Simulation summary

K₂PdS₂ (space group No. 71); r2SCAN meta-GGA; calculated minimum direct energy gap 1.835 eV
In₂GeSTe₂ (space group No. 107), (100) surface plane, slab thickness = 8.4 Å; vdW-DF2; ionisation energy 4.65 eV
BaSrBi (space group No. 129); r2SCAN+rVV10; cell volume per atom 41.8 Å^3/atom
RuInPb (space group No. 74); r2SCAN+SOC; cell volume per atom 22.5 Å^3/atom
BaCaBiBr (space group No. 166), neutral vacant Ca site, supercell size: 32 atoms; r2SCAN meta-GGA; calculated max. energy gap near E_F 1.560 eV; calculated E_LUMO − E_HOMO 0.158 eV
TiNiZnIn (space group No. 216), (110) surface plane, slab thickness = 4.4 Å; r2SCAN meta-GGA; work function Φ 4.46 eV
BaIn₂S₂Se₂ (space group No. 66), As at the S position, 1 out of 8; r2SCAN meta-GGA; substitution energy E_sub 2.31 eV
Pt2AgSn4 (space group R-3m); GGA-PBEsol; density of states within about 0.4 eV of the Fermi energy 0.358 states/eV per atom
Sr2MnReSi2 (space group P-4m2); GGA-PBEsol; cell volume per atom 23.3 Å^3/atom
strontium metasilicate (SrSiO₃) (space group No. 221), Nb at the Sr position, 1 out of 7; DD-r2SCANH; calculated max. energy gap near E_F 3.209 eV; calculated E_LUMO − E_HOMO 2.294 eV; total spin magnetic moment of the cell 3 μ_B; maximum site-projected spin moment 2.132 μ_B
Sc₄AsS₃ (space group No. 139), neutral vacant Sc site (next to 1 As and 5 S), supercell size: 32 atoms; HSE06 hybrid DFT; density of states within about 0.4 eV of the Fermi energy 0.336 states/eV per atom
SrLaIn, film, in (101̄0) orientation,, ~10 Å thick; GGA-PBEsol; calculated band gap 0.00 eV
CaS₂O₆ (space group No. 146), 2D form, 1 monolayer; r2SCAN+D3(BJ); calculated band gap 6.57 eV
TiMo3 (space group Cmmm), (010) surface, 11.2 Å film; WC (remark: doubtful: it includes the strain energy of another functional's geometry); E_surf 2.79 J m-2
TiIrZn₂ (space group No. 216), (110) surface plane, slab thickness = 6.5 Å; HSE06 hybrid DFT; calculated band gap 0.00 eV
Bi3SbSe4Cl4 (space group Cm); HSE06+D3(BJ); hole conductivity effective mass (directional harmonic mean) 0.707 mₑ; Hill-averaged shear modulus G_H 12.25 GPa; VRH Young's modulus 31.36 GPa; highest Γ-point phonon frequency of the simulation cell 217.0 cm-1; Poisson's ratio from the Hill-averaged bulk and shear moduli 0.280
Zr₃GeN₂ (space group No. 194), Hf at the Zr position (3-fold site), 1 out of 18; HSE06 hybrid DFT (remark: doubtful: it includes the strain energy of another functional's geometry); substitution energy E_sub 0.23 eV
In2Au4SbBi (space group I4/mmm), neutral In vacancy, 32-atom cell, from the pure elements; PET-MAD-S 1.6 (machine-learned potential); defect formation enthalpy ΔH_f 0.99 eV
VNi₃ (space group No. 194), (101̄0) surface plane, slab thickness = 8.5 Å; MACE-MPA-0 (machine-learned potential); E_surf 2.59 J m-2
Y2Cu3AlGa (space group Cm); r2SCAN+SOC; cell volume per atom 18.0 Å^3/atom
CaGa₂B₂O₇ (space group No. 167); r2SCAN meta-GGA; calculated band gap 4.57 eV
dilithium oxide (Li₂O) (space group No. 136), (001) surface plane, slab thickness = 9.2 Å; HSE06 hybrid DFT; E_surf 1.23 J m-2
Ti₃Co₅ (space group No. 55), neutral H interstitial defect, supercell size: 32 atoms; SOGGA; density of states within about 0.4 eV of the Fermi energy 0.949 states/eV per atom; spin polarization near the Fermi level -17.33 %; total spin magnetic moment of the cell 5.633 μ_B; maximum site-projected spin moment 0.728 μ_B
CdZn₂Te₃ (space group No. 44); PET-OMat-S (machine-learned potential); cell volume per atom 31.7 Å^3/atom